Computed values

Compound & Case & Functional & Remark & Harmonic O–H stretch wavenumber [cm⁻¹] & O–H distance [angstrom] & Bader charge of H [e] \\
\hline
H_i in low-density a-InGaZnO$_{4}$ (ρ = 4.75 g/cm³) & charge +1, hydroxyl O bonded to In at 2.18, 2.26 and 2.28 Å, next O at 1.68 Å from H & r²SCAN & a learned potential made the glass; this method's wavenumbers just missed their lab check & 3038 & 0.999 & 0.61 \\